According to LAK, Mg substituting for Pt in fluorite-type PtAl2 [Fm-3m] (1 in 8) (remark: doubtful: it includes the strain energy of another functional's geometry) has a substitution energy of 4.25 eV. At the HSE12s level, the (010) surface of Au6Ag5Ge [C2/m] (8.6 Å film) (remark: doubtful: it includes the strain energy of another functional's geometry) shows a surface energy of 0.91 J/m2. According to r²SCAN+D3(BJ)-ATM, the (010) surface plane of monoclinic MgSc<sub>5</sub>Se<sub>6</sub> [C2/m, No. 12] (5.7 Å film) (remark: doubtful: it includes the strain energy of another functional's geometry) has a surface energy of 1.12 J/m2. According to SevenNet-l3i5 (machine-learned potential), CsFeI3 [C2/m] has a shear modulus (Hill average) of 2.94 GPa, a Young's modulus (Hill average) of 7.52 GPa, a highest zone-centre vibration of the computed cell of 230.9 cm⁻¹, a Poisson's ratio (Hill average) of 0.280, a longitudinal speed of sound in a polycrystal of 1.583 km/s and a transverse speed of sound in a polycrystal of 0.875 km/s. At the GGA-PBEsol level, tetragonal BaCa<sub>3</sub>Ag<sub>4</sub>Se<sub>2</sub>Te<sub>2</sub>F<sub>4</sub> [I4mm, No. 107] shows a calculated band gap of 1.00 eV. According to HISS, the (001) surface plane of alpha-sodium metavanadate (11.1 Å film) has an ionization energy of 8.79 eV. At the GGA-PBEsol level, a (0001) thin film of Cu<sub>2</sub>Sn<sub>3</sub> (about 13 Å thick, with Sb for the outermost Sn) (remark: doubtful) shows a work function of 4.67 eV. At the GGA-PBEsol level, S-site I (next to 2 Mo and 1 V) in a sheet of MoVS<sub>4</sub> (1 in 24) shows a density of states within about 0.4 eV of the Fermi level of 0.483 states/eV per atom. At the LDA level, a two-dimensional (2D) nanosheet of monoclinic VSn<sub>2</sub>S<sub>4</sub>Se<sub>2</sub> [C2/m, No. 12] (2 layers) shows a work function of 5.98 eV. According to SevenNet-0 (machine-learned potential), the (11-20) surface of HgZn2S3 [R3m] (7.8 Å film) has a surface energy of 0.25 J/m2. At the HSE06 level, the (101) surface plane of tetragonal Ta<sub>5</sub>Mo<sub>4</sub>Pt [P4/mmm, No. 123] (12.6 Å film) (remark: doubtful: it includes the strain energy of another functional's geometry) shows a surface energy of 3.24 J/m2. According to PET-OMat-S (machine-learned potential), the (001) surface of Cd4SnSe5 [I4/mmm] (14.2 Å film) has a surface energy of 0.22 J/m2. According to r²SCAN, the (010) surface of Mo3CoNi2Si3 [Imm2] (8.1 Å film) has a mean distance to the nearest neighbour of 2.345 Å, a distance between the film's outermost nuclei of 6.674 Å and a shortest distance between two atoms of 2.249 Å. According to r²SCAN-L, Te-site Sb (site 4 of 5) in triclinic Hg<sub>5</sub>ZnSeTe<sub>5</sub> [P1, No. 1] (1 in 15) (remark: doubtful: it includes the strain energy of another functional's geometry) has a substitution energy of 1.05 eV. According to r²SCAN+D3(BJ), a two-dimensional (2D) nanosheet of monoclinic CdHgTe<sub>2</sub> [P2<sub>1</sub>/c, No. 14] (2 layers) has an electron affinity of 4.48 eV. According to r²SCAN, tetragonal Ta<sub>2</sub>Ru [P4/mmm, No. 123] has a density of states within about 0.2 eV of the Fermi level of 0.763 states/eV per atom.